Computed values

Crystal & Case & Functional & Remark & Result \\
\hline
O-deficient site (V_O) with added N close to the a-Al2O3/a-InGa3Zn2O8 interface & depth in a-Al2O3 = 1.2 Å, relative to interface 1 & TASK & one site in one model; a metastable level in HSE06; the passivant doesn't stay bonded at the defect; includes a wider rearrangement of the stack; an unsure charge correction; the same calculation in HSE06 missed its lab check & E(+4/+3) − EV, with EV of amorphous InGa3Zn2O8 1.10 eV \\
an O vacancy with added N near the interface of amorphous HfO2 on amorphous InGa3Zn2O8 & 0.1 Å into the amorphous HfO2 from interface 2 & TASK & one site in one model; the glass itself may hold the carrier; the passivant doesn't stay bonded at the defect; the defect moves or rebonds away from this site; includes a wider rearrangement of the stack; its depth differs with its charge; the same calculation in HSE06 missed its lab check & E(+5/+4) − EV, with EV of amorphous InGa3Zn2O8 0.52 eV \\